Computed values

An In atom (neighbours O at 2.08, 2.09, 2.14, 2.22 and 2.23 Å; nearest metal Zn at 3.04 Å; 4.62 Å from the defect) at an O vacancy holding two H (charge +1; as H2; the missing O was bonded to 2 In and 2 Zn; nearest metals In at 2.1 Å, Zn at 2.3 Å, In at 2.6 Å, Zn at 3.0 Å and Ga at 3.4 Å) in amorphous InGaZnO_x (In/Ga/Zn molar ratio 1/1/2) was studied in HSE06 on r²SCAN geometries (remark: a learned potential made the glass; it may ionize in a larger cell; this form is never the stable one in HSE06), where its atomic s spin population ρs in the PAW sphere equals 0.003 electrons, its p-electron spin moment of the atom within its PAW sphere equals 0.000 electrons and its d contribution to the atomic spin moment inside the PAW sphere equals 0.000 electrons.
Within r²SCAN, a Ga atom (neighbours O at 1.87, 1.89 and 1.91 Å; nearest metal Ga at 3.12 Å; 1.83 Å from the defect) with the most spin in its sphere at an O vacancy (charge +1; the missing O was bonded to 2 In and 2 Ga; nearest metals Ga at 1.8 Å, Ga at 2.1 Å, In at 2.2 Å, In at 2.5 Å and Zn at 3.3 Å) in amorphous In-Ga-Zn oxide (In:Ga:Zn = 2:3:1) (remark: a learned potential made the glass; this form is never the stable one in HSE06) is found to have an atomic s spin population ρs in the PAW sphere of 0.115 electrons, a p-electron spin moment of the atom within its PAW sphere of 0.087 electrons and a d contribution to the atomic spin moment inside the PAW sphere of 0.004 electrons.
Within HSE06 on r²SCAN geometries, an In atom (neighbours O at 2.09, 2.11, 2.15, 2.17 and 2.34 Å; nearest metal Ga at 3.04 Å; 4.82 Å from the defect) at an O vacancy (charge +1; the missing O was bonded to 1 In, 1 Ga and 1 Zn; nearest metals Ga at 2.0 Å, Zn at 2.0 Å, In at 2.9 Å, Ga at 3.1 Å and Ga at 3.2 Å) in amorphous InGaZnO_x (In/Ga/Zn molar ratio 1/2/1) (remark: a learned potential made the glass; this form is never the stable one in HSE06) is found to have an atomic s spin population ρs in the PAW sphere of 0.004 electrons, a p-electron spin moment of the atom within its PAW sphere of 0.000 electrons and a d contribution to the atomic spin moment inside the PAW sphere of 0.000 electrons.
A Zn atom (neighbours O at 1.97, 2.09, 2.12, 2.16 and 2.21 Å; nearest metal Zn at 2.82 Å; 2.71 Å from the defect) at an O vacancy holding two H (charge +1; as two H on metals; the missing O was bonded to 2 Ga and 2 Zn; nearest metals Ga at 2.2 Å, Zn at 2.4 Å, Ga at 2.4 Å, Zn at 2.6 Å and Ga at 3.6 Å) in amorphous Ga-Zn mixed oxide with a molar Ga-to-Zn ratio of 2:1 was studied in LAK on r²SCAN geometries (remark: a learned potential made the glass; this form is never the stable one in HSE06), where its atomic s spin population ρs in the PAW sphere equals -0.002 electrons, its p-electron spin moment of the atom within its PAW sphere equals -0.002 electrons and its d contribution to the atomic spin moment inside the PAW sphere equals 0.001 electrons.
An In atom (neighbours O at 2.08, 2.12, 2.12, 2.13 and 2.25 Å; nearest metal In at 3.20 Å; 4.37 Å from the defect) at an O vacancy (charge +1; the missing O was bonded to 3 In; nearest metals In at 2.2 Å, In at 2.2 Å, In at 2.4 Å, Zn at 3.2 Å and Zn at 3.4 Å) in amorphous In-Zn mixed oxide with a molar In-to-Zn ratio of 1:1 was studied in r²SCAN (remark: a learned potential made the glass; it may ionize in a larger cell; this form is never the stable one in HSE06), where its atomic s spin population ρs in the PAW sphere equals 0.003 electrons, its p-electron spin moment of the atom within its PAW sphere equals 0.001 electrons and its d contribution to the atomic spin moment inside the PAW sphere equals 0.001 electrons.
Within HSE06 on r²SCAN geometries, an In atom (neighbours O at 2.16, 2.23, 2.25, 2.32 and 2.34 Å; nearest metal Ga at 2.97 Å; 2.08 Å from the defect) with the most spin in its sphere at an O vacancy (charge +1; the missing O was bonded to 3 In and 1 Ga; nearest metals In at 2.1 Å, In at 2.3 Å, Ga at 2.7 Å, In at 2.8 Å and In at 3.6 Å) in non-crystalline InGaZnO₄ formed by cooling at 270 kelvin per picosecond (remark: a learned potential made the glass; it may ionize in a larger cell; this form is never the stable one in HSE06) is found to have an atomic s spin population ρs in the PAW sphere of 0.197 electrons, a p-electron spin moment of the atom within its PAW sphere of 0.074 electrons and a d contribution to the atomic spin moment inside the PAW sphere of 0.003 electrons.
Within LAK on r²SCAN geometries, an In atom (neighbours O at 2.08, 2.09, 2.10, 2.18 and 2.31 Å; nearest metal Ga at 3.04 Å; 2.56 Å from the defect) at an O vacancy (charge +1; the missing O was bonded to 1 In, 1 Ga and 1 Zn; nearest metals Zn at 1.7 Å, Ga at 1.9 Å, In at 2.6 Å, Ga at 3.0 Å and Ga at 3.0 Å) in amorphous In-Ga-Zn oxide (In:Ga:Zn = 1:3:2) (remark: a learned potential made the glass; this form is never the stable one in HSE06) is found to have an atomic s spin population ρs in the PAW sphere of 0.001 electrons, a p-electron spin moment of the atom within its PAW sphere of 0.000 electrons and a d contribution to the atomic spin moment inside the PAW sphere of 0.000 electrons.
An O atom (neighbours Ga at 1.81 Å (which has 4 O), Zn at 1.93 Å (3 O), Zn at 2.00 Å (5 O); 2.7 Å from the defect) at interstitial H (charge 0; as H on metal; nearest metals Zn at 1.6 Å, Zn at 1.7 Å, Zn at 2.6 Å, Zn at 2.7 Å and Ga at 3.3 Å) in amorphous Ga-Zn mixed oxide with a molar Ga-to-Zn ratio of 1:5 was studied in LAK on r²SCAN geometries (remark: a learned potential made the glass; the structure isn't a minimum in HSE06; this form is never the stable one in HSE06), where its atomic s spin population ρs in the PAW sphere equals 0.002 electrons and its p-electron spin moment of the atom within its PAW sphere equals 0.083 electrons.
A Ga atom (neighbours O at 1.82, 1.86 and 1.99 Å; nearest metal Zn at 3.02 Å; 1.7 Å from the defect) with the most spin in its sphere at an O vacancy (charge +1; the missing O was bonded to 1 Ga and 2 Zn; nearest metals Ga at 1.7 Å, Zn at 2.0 Å, Zn at 2.3 Å, Ga at 3.2 Å and Ga at 3.5 Å) in amorphous Ga-Zn oxide (Ga:Zn = 1:2) was studied in r²SCAN (remark: a learned potential made the glass; this form is never the stable one in HSE06), where its atomic s spin population ρs in the PAW sphere equals 0.093 electrons, its p-electron spin moment of the atom within its PAW sphere equals 0.092 electrons and its d contribution to the atomic spin moment inside the PAW sphere equals 0.006 electrons.
Within r²SCAN, a Ga atom (neighbours O at 1.83, 1.83 and 1.85 Å; nearest metal Ga at 2.84 Å; 1.91 Å from the defect) with the most spin in its sphere at an O vacancy (charge +1; the missing O was bonded to 4 Ga; nearest metals Ga at 1.9 Å, Ga at 2.2 Å, Ga at 2.3 Å, Ga at 2.4 Å and Ga at 3.5 Å) in amorphous In-Ga mixed oxide with a molar In-to-Ga ratio of 1:5 (remark: a learned potential made the glass; it may ionize in a larger cell; this form is never the stable one in HSE06) is found to have an atomic s spin population ρs in the PAW sphere of 0.096 electrons, a p-electron spin moment of the atom within its PAW sphere of 0.089 electrons and a d contribution to the atomic spin moment inside the PAW sphere of 0.010 electrons.
An In atom (neighbours O at 2.07, 2.15, 2.16 and 2.44 Å; nearest metal Ga at 3.32 Å; 2.15 Å from the defect) with the most spin in its sphere at an O vacancy (charge +1; the missing O was bonded to 2 In and 1 Ga; nearest metals In at 2.1 Å, In at 2.3 Å, Ga at 3.3 Å, In at 3.4 Å and In at 3.6 Å) in amorphous In-Ga mixed oxide with a molar In-to-Ga ratio of 1:1 was studied in HSE06 on r²SCAN geometries (remark: a learned potential made the glass; it may ionize in a larger cell; this form is never the stable one in HSE06), where its atomic s spin population ρs in the PAW sphere equals 0.175 electrons, its p-electron spin moment of the atom within its PAW sphere equals 0.062 electrons and its d contribution to the atomic spin moment inside the PAW sphere equals 0.000 electrons.
An H atom (neighbours Zn at 1.64 Å (which has 3 O), Zn at 1.69 Å (3 O); nearest O at 2.67 and 2.79 Å) at an O vacancy holding one H (charge 0; as H on metal; the missing O was bonded to 4 Zn; nearest metals Zn at 1.7 Å, Zn at 1.8 Å, Zn at 2.3 Å, Zn at 3.2 Å and Zn at 3.4 Å) in amorphous In-Zn oxide (In:Zn = 1:2) was studied in LAK on r²SCAN geometries (remark: a learned potential made the glass; this form is never the stable one in HSE06), where its atomic s spin population ρs in the PAW sphere equals 0.002 electrons.